Simulation summary

am-Al2O3 with a surface F concentration of 7.2 at./nm², O atom (bonded to H and C, and to Al of the surface) of intact adsorbed MeOH, coverage 0.90 per nm²
functional: r²SCAN+rVV10
remark: one small patch, and a learned potential made the glass; the surface is metastable, as it has a lower form
d_O-H: 0.96 Å
d_O-C: 1.46 Å
adsorbate–substrate bond distance d(O–Al): 1.93 Å
height h above the top non-H atom of the adsorbate-free slab: 0.1 Å

α-quartz SiO2(0001) surface at a geminal hydroxyl coverage of 9.7 nm⁻², surface O atom (bonded to H, and to N of the adsorbate; accepting an H bond from O, donating an H bond to O; 0.5 Å above the adsorbate-free surface's top heavy atom) beside reacted NH (turned into H2NO (with OH from the slab, on Si)), coverage 0.70 per nm²
functional: r²SCAN+rVV10
remark: other products may be lower
d_O-H: 0.98 Å
O–N bond length to the adsorbate: 1.42 Å
donated H-bond length (H···O): 1.78 Å
d(H···A) of the H-bond accepted from O: 1.66 Å

amorphous InGaZnO4 with 6.9 OH per nm², O atom (in HMoO3; bonded to H and Mo; accepting an H bond from O, donating an H bond to O) of the adsorbed product of the step O-MoO2Cl* + H2O → O-MoO2(OH)* + HCl (earlier: MoO2Cl2 binds at O-H and loses Cl as HCl), coverage 0.86 per nm²
functional: r²SCAN+rVV10
remark: one small patch, and a learned potential made the glass; the surface is metastable, as it has a lower form; the product may have lower forms
d_O-H: 1.08 Å
d_O-Mo: 1.83 Å
d(H···A) of the H-bond accepted from O: 2.18 Å
donated H-bond length (H···O): 1.37 Å
height h above the top non-H atom of the adsorbate-free slab: 0.2 Å

OH-terminated amorphous HfO2 (6.7 OH nm⁻²), surface O atom (bonded to H and Hf, and to Ga of the adsorbate; donating an H bond to O; 1.3 Å below the adsorbate-free surface's top heavy atom) beside intact adsorbed GaMe3, coverage 0.84 per nm²
functional: r²SCAN+rVV10
remark: one small patch, and a learned potential made the glass
d_O-H: 0.98 Å
d_O-Hf: 2.05 Å
O–Ga bond length to the adsorbate: 2.05 Å
donated H-bond length (H···O): 1.83 Å